[r2SCAN+rVV10] MgGaAlTe4 (I-4): rms displacement along one axis at 0 K (Mg) = 0.063 Å, rms displacement along one axis at 0 K (Ga) = 0.046 Å, rms displacement along one axis at 0 K (Al) = 0.055 Å, rms displacement along one axis at 0 K (Te) = 0.042 Å
[HSE06 with spin–orbit coupling] sodium aurate (No. 63), hole-type charge carriers: Seebeck coefficient at 300 K (doping 1e+18 per cm³) = 621 μV/K, Seebeck coefficient at 300 K (doping 1e+19 per cm³) = 424 μV/K, Seebeck coefficient at 300 K (doping 1e+20 per cm³) = 238 μV/K, Seebeck coefficient at 300 K (doping 1e+21 per cm³) = 104 μV/K
[r2SCAN+rVV10] Hg1 Mg2 Se5 Zn2 (No. 119): isochoric specific heat at 298 K = 0.303 J/(g K)
[r2SCAN] H6 K2 Li1 N3 (No. 84): rms displacement along one axis at 298 K (K) = 0.157 Å, rms displacement along one axis at 298 K (Li) = 0.150 Å, rms displacement along one axis at 298 K (N) = 0.157 Å, rms displacement along one axis at 298 K (H) = 0.249 Å
[HSE06 with spin–orbit coupling] Bi1 Sc1 Se3 (No. 160), n-type carriers: highest power factor over relaxation time (with a coefficient of at least 100 microvolt per K, 300 K) = 2.2 ×10¹⁰ W/(m K² s)
[r2SCAN with spin–orbit coupling] Pb2 Te3 (No. 15) (remark: The undoped crystal's own electrons and holes change the coefficient by 10 μV/K or more up to 10¹⁸ per cm³ at 300 K, up to 10¹⁹ at 600 K and up to 10²⁰ at 900 K, and the second set's often at heavier doping and lower temperature too. Those values hang on the gap, and on giving electrons and holes the same relaxation time. r2SCAN usually makes a gap too narrow. HSE06 gives these bands a gap of 0.42 eV): undoped conductivity over relaxation time (third, 300 K) = 0.0078 ×10¹⁸ per Ω m s, undoped conductivity over relaxation time (third, 600 K) = 0.41 ×10¹⁸ per Ω m s, undoped conductivity over relaxation time (third, 900 K) = 1.9 ×10¹⁸ per Ω m s
[HSE06 with spin–orbit coupling] Rb2 Se4 Te1 (No. 12), hole-type charge carriers: Seebeck coefficient at 600 K (doping 1e+18 per cm³) = 709 μV/K, Seebeck coefficient at 600 K (doping 1e+19 per cm³) = 511 μV/K, Seebeck coefficient at 600 K (doping 1e+20 per cm³) = 315 μV/K, Seebeck coefficient at 600 K (doping 1e+21 per cm³) = 132 μV/K
[r2SCAN] Te4 Zr5 (No. 87): root mean square Fermi speed = 0.30 ×10⁶ m/s, coupling weighted logarithmic mean phonon energy = 14 meV, coupling weighted root mean square phonon energy = 16 meV, lambda times mean square phonon energy = 120 meV², phonon energy below which half of lambda lies = 15 meV, highest phonon energy = 26 meV